DFT results

hybrid DFT (HSE06) predicts that the Σ83 (119)[1-10] symmetric tilt grain boundary in diamond-cubic Ge (remark: not checked against measurements; a lower structure may exist; may depend on the cell's size) has a grain boundary formation energy of 0.467 J/m2. ωB97M-V/C-PCM//B3LYP-D4 predicts that the aqueous cleavage of the Hf-O bond of HfF3-OSi(OH)3 (a cluster model of a silicate of Hf) by HF (3 further explicit waters, etchant at 1 mol/L, a path on which the metal first binds the new group) (remark: this method missed its lab check; includes the metal's uptake of water; the metal may hold too few waters; forms with a further bridge, which can be much lower, were left out) has a complexation free energy at 25 °C (reactant complex minus separated reactants) of -110.8 kJ/mol, an activation free energy from the separated reactants to the first transition state (Hf–F bond formation) at 25 °C of -78.8 kJ/mol, a ΔG for forming the first intermediate, with the bond unbroken and a new non-water ligand on the metal, from the separate reactants at 25 °C of -79.9 kJ/mol, a ΔG(separated reactants → Int2) at 25 °C, with the bond still intact and a new ligand other than water on the metal of -115.5 kJ/mol, a relative Gibbs energy of IM3 (bond unbroken, new non-aqua ligand on the metal center, separated reactants = 0, 25 °C) of -123.8 kJ/mol and a ΔG(TS4) vs. separated reactants (Hf–O cleavage, 25 °C) of -108.6 kJ/mol. DD-RSH-CAM gives a Hf substitutional on Sc in ordered Sc0.125Al0.875N (No. 8) (atomically ordered alloy) (remark: a lower state may be missing; a further charge may be stable; this method missed its lab check) a highest stable charge state of 1 e. LAK on r2SCAN geometries predicts that a Zn atom (neighbours O at 1.92, 2.03 and 2.06 Å; H at 1.66 Å; nearest metal Ga at 2.94 Å; 1.66 Å from the defect) at an O vacancy holding one H (charge +1; as H on metal; the missing O was bonded to 1 Ga and 2 Zn; nearest metals Ga at 1.7 Å, Zn at 2.0 Å, Ga at 3.0 Å, Zn at 3.1 Å and Ga at 3.7 Å) in amorphous InGaZnO4 of low density (5.53 g/cm³) (remark: such values missed their lab check; a learned potential made the glass) has a C_Q (e²qQ/h) of ⁶⁷Zn of -19.6 MHz and an asymmetry parameter η of the electric field gradient tensor of 0.50.